* gas-phase reaction Al(iPr)3 + H2O → Al(iPr)2(OH) + C3H8: PBE0-D3(BJ) (remark: not checked against measurements; the reactants first form a complex; the barrier from the reactants' complex may be much higher) Δ‡H (one step, 298 K, from separated reactants) -29.4 kJ/mol, activation entropy ΔS‡ at 298 K and 1 bar, elementary step, referenced to the isolated reactants -171 J/(mol K)
* Pt(CH<sub>3</sub>)<sub>2</sub>(CO)<sub>2</sub> + SiH<sub>4</sub> → PtH(SiH<sub>3</sub>)(CH<sub>3</sub>)<sub>2</sub>(CO)<sub>2</sub> (gas phase, oxidative addition): ωB97M-V//ωB97X-D3(BJ) (remark: this method missed its lab check on activation energies) H(TS) − H(separated reactants) at 298 K on the singlet (S = 0) surface 83.1 kJ/mol
* gas-phase reaction SbH2Cl → SbH + HCl: ωB97M(2)//ωB97M-V (remark: not checked against measurements; the program warned about an electronic state; the products need a change of spin) enthalpy of activation, ΔH‡, at T = 298 K for one step 206.0 kJ/mol
* gas-phase reaction GaMe2(OiPr) + H2O → GaMe(OH)(OiPr) + CH4: ωB97M(2)//PBE0-D3(BJ) (remark: not checked against measurements; the barrier from the reactants' complex may be much higher) Δ‡H (one step, 298 K, from separated reactants) 66.0 kJ/mol
* gas-phase reaction SeH(OiPr) → SeH(OH) + propene: PBE0-D3(BJ) (remark: not checked against measurements) enthalpy of activation, ΔH‡, at T = 298 K for one step 222.5 kJ/mol, single-step entropy of activation, ΔS‡, at 298 K and 1 bar 9 J/(mol K)
* gas-phase silylation Pt(CH3)3Cp + Si2H6 → Pt(SiH3)(CH3)2Cp + SiH3CH3: r2SCAN-D4//ωB97X-D3(BJ) (remark: not checked against measurements; part of the path wasn't followed, so the barrier may be higher) H(TS) − H(separated reactants) at 298 K on the singlet (S = 0) surface 118.3 kJ/mol
* the gas-phase reaction Si(CH3)3(OH) → Si(CH2)(CH3)2 + H2O: CCSD(T)//PBE0-D3(BJ) (remark: the same calculation in ωB97M-V missed its lab check on main-group barriers; the saddle lies below the separated products) ΔH‡ at 298 K for one step 305.2 kJ/mol
* the gas-phase silylation Al(CH3)3 + Si2H6 → Al(SiH3)(CH3)2 + SiH3CH3: ωB97M-V//ωB97X-D3(BJ) (remark: not checked against measurements) H(TS) − H(separated reactants) at 298 K on the singlet (S = 0) surface 127.9 kJ/mol
* gas-phase reaction NHCHCHNH → NHCHCN + H2: rev-vdW-DF2//PBE0-D3(BJ) (remark: the same calculation in ωB97M-V missed its lab check on main-group barriers) ΔH‡ at 298 K for one step 365.3 kJ/mol
* gas-phase addition of SiH<sub>2</sub>Cl<sub>2</sub> to MoOF<sub>4</sub> to form Mo(SiH<sub>2</sub>ClO)ClF<sub>4</sub>: PBE0-D3(BJ)//ωB97X-D3(BJ) (remark: not checked against measurements) H(TS) − H(separated reactants) at 298 K on the singlet (S = 0) surface 106.1 kJ/mol
* gas-phase reaction Al(N(CH3)2)2F → AlH(N(CH3)2)F + CH3NCH2: r2SCAN-D4//PBE0-D3(BJ) (remark: the same calculation in ωB97M-V missed its lab check on main-group barriers; the saddle lies below the separated products) ΔH‡ at 298 K for one step 157.6 kJ/mol
* gas-phase abstraction Ir(EtCp)(cod) + H → Ir(cyclo[C(CHCH3)CHCHCHCH])(cod) + H2, cod: 1,5-cyclooctadiene: r2SCAN-D4//ωB97X-D3(BJ) (remark: the same calculation in ωB97M-V missed its lab check on activation energies) enthalpy barrier at 298 K with respect to the free reactants on the doublet potential energy surface -16.1 kJ/mol
* the gas-phase abstraction SiF4 + H → SiF3 + HF: CCSD(T)//ωB97X-D3(BJ) (remark: the same calculation in ωB97M-V missed its lab check on activation energies) enthalpy barrier at 298 K with respect to the free reactants on the doublet potential energy surface 195.0 kJ/mol
* the gas-phase silylation Si(CH3)4 + Si2H6 → CH3Si(CH3)2SiH3 + SiH3CH3: PBE0-D3(BJ)//ωB97X-D3(BJ) (remark: not checked against measurements) H(TS) − H(separated reactants) at 298 K on the singlet (S = 0) surface 327.6 kJ/mol
* gas-phase abstraction Pt(CH3)2(cod) + H → Pt(cyclo[CH2CH2CHCHCH2CHCHCH])(CH3)2 + H2, cod: 1,5-cyclooctadiene: PBE0-D3(BJ)//ωB97X-D3(BJ) (remark: the same calculation in ωB97M-V missed its lab check on activation energies) enthalpy barrier at 298 K with respect to the free reactants on the doublet potential energy surface 3.2 kJ/mol
* abstraction GeH<sub>4</sub>(g) + H(g) → GeH<sub>3</sub>(g) + H<sub>2</sub>(g): PW6B95-D3(BJ)//ωB97X-D3(BJ) (remark: the same calculation in ωB97M-V missed its lab check on activation energies) enthalpy barrier at 298 K with respect to the free reactants on the doublet potential energy surface 0.9 kJ/mol
* gas-phase reaction MgH2 + NH3 → MgH(NH2) + H2: CCSD(T)//PBE0-D3(BJ) (remark: not checked against measurements; the barrier from the reactants' complex may be much higher) Δ‡H (one step, 298 K, from separated reactants) 11.3 kJ/mol
* the gas-phase reaction Ga(vinyl)Cl2 → GaHCl2 + C2H2: ωB97M-V//PBE0-D3(BJ) (remark: not checked against measurements) enthalpy of activation, ΔH‡, at T = 298 K for one step 251.4 kJ/mol, Gibbs activation energy of the one-step reaction at 298 K and 1 bar 253 kJ/mol, Gibbs activation energy of the one-step reaction at 500 K and 1 bar 253 kJ/mol, Gibbs activation energy of the one-step reaction at 700 K and 1 bar 253 kJ/mol
* gas-phase protolysis Mo(CH2CHCH2)Cp(CO)2 + HCOOH → Mo(HCOO)Cp(CO)2 + CH3CHCH2: PBE0-D3(BJ)//ωB97X-D3(BJ) (remark: the same calculation in ωB97M-V missed its lab check on activation energies; a lower saddle may exist) H(TS) − H(separated reactants) at 298 K on the singlet (S = 0) surface 113.8 kJ/mol
* the gas-phase reaction HCl + Si(OH)3(Si(OH)3) → SiH(OH)3 + SiCl(OH)3, second reactant: a molecular model of an oxygen vacancy, which is an Si-Si bond; surface modeled: silica: ωB97M-V//ωB97X-D3(BJ) (remark: not checked against measurements) H(TS) − H(separated reactants) at 298 K on the singlet (S = 0) surface 81.2 kJ/mol
* gas-phase reaction Hf(NEtMe)4 → Hf(NHMe)(NEtMe)3 + C2H4: PBE0-D3(BJ) (remark: not checked against measurements) enthalpy of activation, ΔH‡, at T = 298 K for one step 266.6 kJ/mol, single-step entropy of activation, ΔS‡, at 298 K and 1 bar -13 J/(mol K)
* the gas-phase reaction WCl5 + Si(CH3)(OSiH3)3 → W(CH3)Cl4 + SiCl(OSiH3)3, second reactant: a molecular model of a methyl; surface modeled: a low-k organosilicate: PBE0-D3(BJ)//ωB97X-D3(BJ) (remark: not checked against measurements; strong spin-orbit coupling is left out) enthalpy barrier at 298 K with respect to the free reactants on the doublet potential energy surface 138.5 kJ/mol
* the gas-phase reaction Si(iPr)(NMe2)3 → SiH(NMe2)3 + propene: PBE0-D3(BJ) (remark: not checked against measurements) enthalpy of activation, ΔH‡, at T = 298 K for one step 344.6 kJ/mol, single-step entropy of activation, ΔS‡, at 298 K and 1 bar -12 J/(mol K)
* gas-phase reaction SiBr2I2 → SiBr2 + I2: ωB97M(2)//PBE0-D3(BJ) (remark: the same calculation in ωB97M-V missed its lab check on main-group barriers) ΔH‡ at 298 K for one step 325.5 kJ/mol
* reaction of ScBr<sub>3</sub> with HCOOH to form Sc(HCOO)Br<sub>2</sub> and HBr in the gas phase: ωB97M-V//ωB97X-D3(BJ) (remark: this method missed its lab check on activation energies; the saddle lies below the separated products) H(TS) − H(separated reactants) at 298 K on the singlet (S = 0) surface -63.0 kJ/mol
* the gas-phase protolysis CrO2Cl2 + HCOOH → CrO2(HCOO)Cl + HCl: r2SCAN-D4//ωB97X-D3(BJ) (remark: the same calculation in ωB97M-V missed its lab check on activation energies) H(TS) − H(separated reactants) at 298 K on the singlet (S = 0) surface 43.9 kJ/mol
* gas-phase reaction LaMe3 + NH3 → LaMe2(NH2) + CH4: r2SCAN-D4//PBE0-D3(BJ) (remark: not checked against measurements; the reactants first form a complex; the barrier from the reactants' complex may be much higher) Δ‡H (one step, 298 K, from separated reactants) -50.9 kJ/mol
* gas-phase protolysis Pt(CH3)2(cod) + N2H4 → Pt(NH2NH)(CH3)(cod) + CH4, cod: 1,5-cyclooctadiene: PW6B95-D3(BJ)//ωB97X-D3(BJ) (remark: the same calculation in ωB97M-V missed its lab check on activation energies) H(TS) − H(separated reactants) at 298 K on the singlet (S = 0) surface 149.1 kJ/mol
* gas-phase protolysis Ni(acac)2 + HCl → Ni(acac)Cl + Hacac, Hacac: acetylacetone (enol), acac: acetylacetonate: PW6B95-D3(BJ)//ωB97X-D3(BJ) (ωB97X-V for some structures) (remark: the same calculation in ωB97M-V missed its lab check on activation energies; the saddle lies below the separated products; a ground state's spin is unsure) 298 K activation enthalpy for the triplet channel measured from the separated-reactant asymptote -12.0 kJ/mol
* gas-phase reaction MoO2Br2 + Si(OH)(OSiH3)3 → MoO2(OSi(OSiH3)3)Br + HBr, second reactant: a molecular model of a lone silanol; surface modeled: silica: PBE0-D3(BJ)//ωB97X-D3(BJ) (remark: not checked against measurements) H(TS) − H(separated reactants) at 298 K on the singlet (S = 0) surface 24.4 kJ/mol
* the gas-phase reaction Te(OiPr)2 → TeH(OiPr) + Me2CO: ωB97M(2)//PBE0-D3(BJ) (remark: not checked against measurements) enthalpy of activation, ΔH‡, at T = 298 K for one step 183.4 kJ/mol
* the gas-phase silylation Ga(C2H5)3 + SiH4 → Ga(C2H5)2(SiH3) + C2H6: ωB97M-V//ωB97X-D3(BJ) (remark: not checked against measurements) H(TS) − H(separated reactants) at 298 K on the singlet (S = 0) surface 136.7 kJ/mol